Simulation summary

WF6 adsorbed on bare InP(110), coverage 0.68 per nm², intact by r2SCAN+rVV10 → length of the shortest adsorbate-to-surface W-P bond 2.71 Å, largest change in W-F bond length on adsorption 0.103 Å